Simulation summary

Compound  Theory  Remark  Result
cubic HfN(100) on chalcopyrite CuAlTe2(001)  r2SCAN+rVV10  -  minimum atom–atom distance between film and substrate 2.81 Å
cubic SrCl2(110) grown on cubic K2PtCl6(110)  r2SCAN+rVV10 with HSE06 band edges  -  valence band offset of SrCl2 with respect to K2PtCl6 0.97 eV; conduction band offset of SrCl2 with respect to K2PtCl6 4.69 eV
hexagonal CdSe(10-10) grown on marcasite-type OsSb2(101)  r2SCAN+rVV10 with HSE06 band edges  -  valence band offset of CdSe with respect to OsSb2 -0.93 eV; conduction band offset of CdSe with respect to OsSb2 -0.35 eV
F-43m NiMnSb(111) on Cmcm ZrTe5(010)  r2SCAN+rVV10  -  interfacial work of separation 1.50 J m-2; minimum atom–atom distance between film and substrate 2.50 Å; contact potential difference Φ(NiMnSb) − Φ(ZrTe5) -0.40 eV
GaN(000-1) with a Cu2Sb overlayer  r2SCAN with HSE06 band edges  this method failed its lab check  Schottky barrier Φn 1.72 eV; Schottky barrier Φp 1.44 eV
CdS(10-10) with a RhIn overlayer  r2SCAN with HSE06 band edges  this method failed its lab check  Schottky barrier Φn 0.26 eV; Schottky barrier Φp 1.90 eV
monoclinic ScAl3N4(010) on hexagonal Ru(10-11)  r2SCAN+rVV10  this method missed its lab check  film material's bulk static relative permittivity normal to the interface 9.08; clamped-ion bulk permittivity of the film material in the film thickness direction 4.82
GaGeTe/WSi2N4 vdW heterojunction  r2SCAN+rVV10 with HSE06 band edges  -  conduction band offset of GaGeTe with respect to WSi2N4 -0.739 eV
orthorhombic Y3Ge4(001)/rhombohedral B6P(01-12) interface  r2SCAN+rVV10 with HSE06 band edges  this method failed a lab check: a barrier's change between two metals on one substrate  Schottky barrier Φn 1.38 eV; Schottky barrier Φp 1.82 eV
D03 Fe3Si(111) on InSe(0001) [P-6m2]  r2SCAN+rVV10  -  minimum atom–atom distance between film and substrate 2.38 Å; interface dipole -1.56 eV
amorphous GaLaO3 deposited on monolayer WSe2  r2SCAN with hybrid band edges  a learned potential made the glass; this method failed its lab check  conduction-band offset ΔEc (GaLaO3 minus WSe2) 1.962 eV; valence-band offset ΔEv (barrier for holes from WSe2 into GaLaO3) 1.552 eV
Cmcm Ta3N5(110) on Cm InGa3N4(010) [wurtzite (11-20)]  r2SCAN+rVV10 with HSE06 band edges  -  valence band offset of Ta3N5 with respect to InGa3N4 -0.24 eV; conduction band offset of Ta3N5 with respect to InGa3N4 -0.19 eV